Computed values

Crystal & Case & Method & Remark & min E_seg vs. substitutional solute in bulk Mo (E_seg < 0: segregation favored) [eV] \\
\hline
Sn-doped Σ9 (114)[11̄0] symmetric tilt grain boundary in bcc Mo & solute coverage of one atom per 0.84 nm² & GGA-PBEsol & the same calculation in r2SCAN missed its lab check & -1.23 \\